DFT results

β-copper pyrovanadate(011) surface (outermost layer O, subsurface O and 3 O, from the bulk band edges) was studied in DFT-r2SCAN, where its conduction band minimum below the vacuum level equals 6.4 eV.
Within r²SCAN+rVV10 with HSE06 band edges, N vacancy in C6H4CsNO3 in P21/c is found to have a no-phonon line energy for electron trapping by the defect in charge state +1 of 2.62 eV, a relaxation energy for electron capture in charge state +1 of 1.01 eV, an avg. phonon energy (e⁻ capture at q = +1) of 107 meV, a classical NMP barrier (e⁻ capture, initial charge state +1) of 0.64 eV, a luminescence band maximum for radiative capture of an electron by the defect with charge +1 of 1.61 eV and an emission linewidth at 300 K for electron capture by the +1 charge state of 0.79 eV.
RhSeF in P3m1 was studied in r²SCAN+rVV10, where its lattice strain on going from bulk to free-standing monolayer equals 0.0 %, its stacking period per layer in the parent crystal equals 4.83 Å and its distance of closest approach between atoms of different layers equals 3.08 Å.
Within DFT-r2SCAN, a neutral Ti vacancy in La2Ti2O7 in Cmc21 (site 4a at 0 0.34 0.46, Ti-rich) is found to have a ΔE_f without atomic relaxation of 17.04 eV and a change in total magnetization of 2 μB.
Within DD-RSH-CAM, a Cl-for-Se substitution in Hg2P2Se6 in C2/c, monoclinic (8f site, fractional coordinates 0.21, 0.11, 0.16) is found to have a transition level (-1/+1) above E_v of 1.46 eV and a transition level (-1/+1) below E_c of 0.67 eV.
Within r²SCAN with HSE06 band edges, Sb on Ge's site in GeSiS4 in I-4 is found to have a donor level (0/+1) above E_v of 1.82 eV, a donor level (0/+1) below E_c of 1.76 eV, an acceptor level (-1/0) above E_v of 2.15 eV and an acceptor level (-1/0) below E_c of 1.43 eV.
N on S's site in zinc-blende ZnS in F-43m was studied in DFT-HSE06 (remark: further charges may be stable), where its no-phonon line energy for electron trapping by the defect in charge state 0 equals 3.04 eV, its relaxation energy for electron capture in charge state 0 equals 0.50 eV, its avg. phonon energy (e⁻ capture at q = 0) equals 35 meV, its lower limit of the Huang-Rhys parameter for electron capture at q = 0 equals 14.4, its classical NMP barrier (e⁻ capture, initial charge state 0) equals 3.25 eV and its luminescence band maximum for radiative capture of an electron by the defect with charge 0 equals 2.55 eV.
Within r²SCAN with HSE06 band edges, a Cl-for-O substitution in bodieite (Bi2(SO4)(TeO3)2) (8f site, fractional coordinates 0.2, 0.27, 0.62) (remark: further charges may be stable) is found to have a zero-phonon line (ZPL) for hole capture at q = 0 of 3.06 eV, a lattice relaxation energy for hole capture by the 0 charge state of 1.33 eV, an average phonon energy for hole capture in charge state 0 of 42 meV, a S (Huang–Rhys, lower bound) for h⁺ capture at q = 0 of 31.4, a classical barrier height E_b for nonradiative h⁺ capture at q = 0 of 0.56 eV and a PL peak position for radiative hole capture by the 0 charge state of 1.73 eV.
PtCrSe4 in C2/m was studied in r²SCAN+rVV10, where its monolayer WF equals 5.89 eV, its layer thickness d (between outermost atomic centres) equals 2.96 Å, its lattice strain on going from bulk to free-standing monolayer equals -4.0 %, its stacking period per layer in the parent crystal equals 5.31 Å and its distance of closest approach between atoms of different layers equals 3.34 Å.
Within DFT-HSE06, a Li-for-Cd substitution in CdZnSi2P4 in I-4, tetragonal is found to have an acceptor level (-1/0) above E_v of 0.04 eV and an acceptor level (-1/0) below E_c of 2.09 eV.
A Pb-for-Ga substitution in β-gallium oxide in C2/m, monoclinic (atomic position 4i: 0.34, 0, 0.19) was studied in DFT-HSE06 (remark: further charges may be stable), where its transition level (-1/+1) above E_v equals 3.40 eV and its transition level (-1/+1) below E_c equals 0.81 eV.
Within RPA+ on r²SCAN's orbitals, O_i diffusion in BN (boron nitride) (zinc-blende, q = 0) (remark: this method missed its lab check) is found to have an activation energy for 3D migration of 2.23 eV.